DFT results

According to ωB97X-D3(BJ), the pre-reaction complex of the gas-phase ligand exchange Ta(CH3)3Cl2 + Ga(CH3)3 → Ta(CH3)4Cl + Ga(CH3)2Cl (spin singlet) has a separation of the gallium and chlorine atoms between which the reaction forms a bond of 2.35 Å and a Mayer bond order for the gallium–chlorine bond established in the course of the reaction of 0.49.